Computed values

PBEsol predicts that the Va_V⁰ defect in A15 IrV3 (32-atom supercell, V-rich conditions) has an E_form of 3.3 eV.